Cs₂Se₇O₁₆ [P3, No. 143] was studied in DFT-r2SCAN, where its bulk elastic modulus equals 12 GPa.
TaInO₄ [I4₁md, No. 109] was studied in DFT-r2SCAN, where its D_calc equals 8.09 g/cm³, its formation energy with respect to competing phases equals 64 meV atom⁻¹ and its crystal binding energy relative to isolated atoms equals 6.19 eV/atom.
ZnCu₂Mg₆ [Immm, No. 71] was studied in Meep, on r2SCAN, where its polarization extinction ratio (PER) of the wire grid at 193 nm equals -1.5 dB and its wire-grid polarizer transmittance at 193 nm equals 21 %.
Within DFT-r2SCAN, Pd₄BaSb₄(112) [Cmcm, No. 63] is found to have a specific surface energy of 0.48 J m-2.
Within DFT-r2SCAN, TcNbLiN₃ [Pnma, No. 62] (no spin) is found to have a V/N of 9.8 Å³ per atom.
Be2Al2CSeS2 [P-4m2] was studied in DFT-r2SCAN, where its D_calc equals 3.05 g/cm³, its formation energy with respect to competing phases equals 31 meV atom⁻¹ and its crystal binding energy relative to isolated atoms equals 4.72 eV/atom.
Within DFT-PBEsol, SrGe₃Si₄ [R3̄m, No. 166] is found to have a D_calc of 3.91 g/cm³, a formation energy with respect to competing phases of 39 meV atom⁻¹ and a density of states at the Fermi level of 0.07 per eV per atom.
Within DFT-r2SCAN, PtFe₃ [P4/mmm, No. 123] is found to have an enthalpy of formation of -0.17 eV/atom.